Simulation summary

Compound, Symmetry, Theory, Result
GeF2, Pnma, r2SCAN+rVV10, Ge 4s orbital occupancy per atom 1.7; Ge 4s-band center vs. VBM (occupied states) -3.52 eV; Ge 4p orbital occupancy per atom 1.0; Ge 4p-band center vs. VBM (occupied states) -3.19 eV; F 2p orbital occupancy per atom 5.6; F 2p-band center vs. VBM (occupied states) -3.92 eV
In14GaSn, P4/mmm, r2SCAN, minimum indium–gallium bond distance d_min 3.22 angstrom; dNN(In–In) 3.25 angstrom; minimum indium–tin bond distance d_min 3.28 angstrom
La2Ru3Al, P63/mmc, r2SCAN, La-5d N(EF) per eV per La atom 0.53; La-4f N(EF) per eV per La atom 0.076; Ru-4d N(EF) per eV per Ru atom 0.75; Al-3p N(EF) per eV per Al atom 0.38
Tl2AgNp2Se6, P-1, HSE06, calculated VBM–CBM gap 0.22 eV
ZnPdO3, R-3, r2SCAN, formation energy from the elements -0.94 eV per atom
Rb4LaNp3S8, R-3m, r2SCAN+rVV10, density of states effective mass for electrons 0.58 mₑ; effective conduction band density of states (300 K) 1.1e+19 cm⁻³; gap to the next-higher conduction band in the same spin channel 0.00 eV; opposite-spin CB edge relative to the overall CB minimum 0.37 eV; hole effective mass mp* 1.6 mₑ; hole DOS effective mass 2.1 mₑ
BaNi(SO4)2, C2/m, r2SCAN+U, modulus of elasticity in shear 31.9 GPa; Young's modulus E 80.6 GPa; negative ratio of transverse to axial strain 0.27; ρ_calc 3.93 g cm⁻³; bulk modulus B 48.2 GPa; universal anisotropy index A^U 0.97
TlThBr5, Immm, HSE06, calculated smallest direct gap 4.39 eV; calculated band gap with SOC 3.80 eV; calculated lowest direct energy gap with spin–orbit effects 4.20 eV